DFT results

| formula | space group | case | experimental value | functional | remark | result |
|---|---|---|---|---|---|---|
| scandium vanadium silicide ScVSi2 | Pmn2_1, no. 31 | (100) surface plane, film thickness 7.2 Å | - | WC | doubtful: it includes the strain energy of another functional's geometry | E_surf 1.90 J m⁻² |
| lithium tin nitride Li2SnN2 | P-3m1, no. 164 | (11-20) surface plane, film thickness 8.1 Å | - | DFT-r2SCAN | - | E_vac − E_CBM 3.49 eV |
| Ca3As2O8 | R-3m, no. 166 | - | Ca3As2O8 (R3c): formation enthalpy = -2.6299 eV/atom (single crystal, 298 K) | DFT-PBEsol | - | formation energy -2.33 eV per atom |
| SnPtS2Se2 | C2/m | - | - | PBE+D3(BJ) | - | formation energy -0.46 eV per atom |
| magnesium manganese germanide MgMnGe | P4/nmm, no. 129 | (001) surface plane, film thickness 6.4 Å | - | DFT-PBE | doubtful: it includes the strain energy of another functional's geometry | E_surf 0.93 J m⁻² |
| indium gallium aluminum antimonide In3GaAlSb5 | R3m, no. 160 | (11-20) surface plane, film thickness 4.5 Å | - | DFT-PBE | - | E_vac − E_CBM 3.73 eV |
| ScAlN2 | R-3m | C substituting for N, 1 in 14 | - | DFT-PBEsol | doubtful | cell spin magnetic moment 0.164 μB; largest atomic spin magnetic moment 0.022 μB |
| GaBP2 | Pmc2_1, no. 26 | - | - | revPBE | doubtful: the gap is so narrow that the bands may be inverted | electron effective mass 0.32 mₑ |